Calculations on HfSnGe2Si2N8 in Pm with DFT-PBE (remark: doubtful: the cell and its end members may not have kept one structure) yield an energy of mixing from SnGeSiN4 and HfGeSiN4 in the P21/m structure of 1.829 meV/atom.